Computed values

| compound | space group | case | method | remark | result |
|---|---|---|---|---|---|
| Ru(0001) with a quarter monolayer of atomic oxygen adsorbed at hcp hollows in a (2×2) arrangement | - | surface Ru atom (bonded to 9 Ru, and to I of the adsorbate; 1.2 Å below the adsorbate-free surface's top heavy atom; one of 3 alike) beside intact adsorbed SiI4, at a coverage of 0.99/nm² | RPBE ΔSCF on r2SCAN+rVV10 geometries | its lab check passed, but had no case like this; at best metastable, as a reacted form is lower | Ru 3d5/2 BE (vs. EF, one-point calibration to experiment) 279.66 eV; Ru 3d5/2 relative binding energy (substrate line set to zero) -0.33 eV |
| bare Mo(110) | - | band of the up-and-down vibration of H bonded to three Mo (mixed with the in-plane vibration of H bonded to three Mo; the lower in wavenumber of 2 such; one mode per cell) at the reacting site after the step SiH3* → SiH2* + H* (earlier: SiH4 dissociates at its bond to H), 1.1 nm² cell | r2SCAN+rVV10 | such values missed their lab check in r2SCAN+rVV10; the product may have lower forms | ν̃_harm 1131 cm^-1; harmonic freq. (deuterated, H → D) 801 cm^-1 |
| bare GaAs(110) surface | - | C atom (bonded to 3 H and C; one of 2 alike) of intact adsorbed acetylacetone (enol), at a coverage of 0.74/nm² | PBEsol ΔSCF on r2SCAN+rVV10 geometries | not checked against measurements | C 1s binding energy shift referenced to gas-phase 2,4-pentanedione (C bonded to 3 H and C), mean over 2 such atoms -0.69 eV |
| GaF3(01-12) with one added GaF3 unit | - | reaction Ga* + F* + HBr(g) → GaBr* + HF(g) at the added Ga atom (originally bonded to 6 F), 2.01 nm² cell | HSE06-D3(BJ)//r2SCAN+rVV10 | not checked against measurements | ΔE_rxn for the ligand-uptake step -0.57 eV |
| monoclinic gallium oxide | - | complex of a lithium dopant on a gallium site and an aluminum dopant on a gallium site (LiGa–AlGa), charge +1, spin 3/2, on the Ga site with 4 O at a mean 1.84 Å and the Ga site with 6 O at a mean 2.00 Å, about C1 symmetry, nucleus: Ga with 4 O at 1.82 to 1.89 Å, 3.64 Å from the atom with the most spin | DD-PBE0 on HSE06 geometries | the ground state is unsure; the isotropic part lacks core polarization | Fermi contact term for ⁶⁹Ga -26.1 MHz; dipolar hyperfine coupling T(⁶⁹Ga) (A∥ = A_iso + 2T) 0.41 MHz |
| amorphous mixed oxide of indium, gallium and zinc in the atomic proportions 3:2:1 | - | O atom (bonded to 1 Ga and 3 Zn; 3.01 Å from the defect) at an O vacancy with one H 2.4 Å away (charge -1; as H on metal; the missing O was bonded to 1 In, 1 Ga and 2 Zn; the metals nearest to the vacant site are In at 1.7 Å, In at 1.9 Å, Ga at 2.5 Å, In at 2.5 Å and In at 3.4 Å) | DFT (r2SCAN) | such values missed their lab check; a learned potential made the glass; it may ionize in a larger cell; metals trap two of the electrons, and in HSE06 such forms are almost never as stable as charge +1 | ¹⁷O quadrupolar coupling constant C_Q -2.56 MHz; electric-field-gradient (EFG) asymmetry η 0.74 |
| bare TiN(100) surface | - | ordered monolayer of the carboxylic acid C7HF5O2 (R-COOH → RCOO* + ½ H2, R = pentafluorophenyl), packing density 2.8 molecules/nm², 1 per supercell | optB88-vdW on rev-vdW-DF2 geometries | not checked against measurements; noisy by about 0.05 eV | work function of the bare surface 3.20 eV |
| amorphous In-Ga oxide (In:Ga = 2:1) | - | O atom (neighbours Ga at 1.93 Å (which has 5 O), In at 2.16 Å (5 O), In at 2.20 Å (6 O), In at 2.25 Å (5 O); 2.39 Å from the defect) at an O vacancy holding one H (charge +1; as H on metal; the missing O was bonded to 2 In and 2 Ga; nearest metals Ga at 2.0 Å, In at 2.0 Å, In at 2.2 Å, Ga at 2.5 Å and Ga at 3.7 Å) | LAK ΔSCF on r2SCAN geometries | not checked against measurements; a learned potential made the glass; without the cell's charged background, about 0.2 eV higher per unit of positive charge | ΔBE(O 1s) relative to the O mean in the defect-free film 0.46 eV |
| regular O atom (as a self-trapping site) near the interface of SiO2 on the polar faces of 4H-SiC (model 3) | - | 1.1 Å into the amorphous SiO2 from interface 1, the Si face, (0001), of 4H-SiC against SiO2, at a site bonded to 2 Si, Fermi level at the VBM of 4H-SiC | hybrid DFT (HSE06) | one site in one model; not checked against measurements | ΔEf for charge 0 relative to the neutral site as built 0.00 eV |
| polar orthorhombic Hf0.5Zr0.5O2 (space group Pca2_1) with 3.12% of the cations replaced by Sr and 6.25% by Ta | - | zero stress, single Zr15Hf14Ta2SrO64 SQS, single domain, axis 1 ∥ long axis, axis 3 ∥ P (fluorite reference) | DFT (LDA) | not checked against measurements | piezoelectric modulus e33 -1.61 C/m²; piezoelectric modulus e31 -1.31 C/m²; piezoelectric modulus e32 -1.51 C/m²; piezoelectric modulus e15 -0.14 C/m²; piezoelectric modulus e24 0.79 C/m² |
| ordered Hf0.5Zr0.5O2 | Pc, No. 7 | complex of a scandium dopant on a hafnium site and a scandium dopant on a hafnium site (ScHf–ScHf), polar orthorhombic phase, Hf and Zr in alternate (001) planes, charge -1, spin 1/2, about C1 symmetry, nucleus: O with 2 Sc at 2.15 to 2.25 Å and 1 Zr at 2.25 Å, with the most spin | hybrid DFT (HSE06) | this charge is never the stable one | Fermi contact hyperfine coupling a_iso of ¹⁷O -45.6 MHz; axial component of the ¹⁷O hyperfine tensor, (A∥ − A_iso)/2 -124 MHz; ¹⁷O quadrupole coupling constant -14.5 MHz; EFG asymmetry (Vxx − Vyy)/Vzz 0.10; site spin magnetisation (Voronoi-cell integration) 0.841 electrons; Ns↑ − Ns↓ in the atom's PAW sphere 0.012 electrons |
| reaction Ni(acac)2* → Ni(CH3C(O)CC(CH3)O)(acac)* + H* on Al/Ni-terminated NiAl(110) precovered with 1.8 CH3CH(CH2)CH3 per nm² | - | 1.64 nm² cell, acac: acetylacetonate | harmonic transition-state theory on RPBE//rev-vdW-DF2 | may be too fast, as any rise to the separated fragments isn't counted; the reactant is unbound in this method, so this means little | log10(kf/s⁻¹) at 200 °C -10.9; log10(kf/s⁻¹) at 300 °C -7.1; log10(kf/s⁻¹) at 400 °C -4.3 |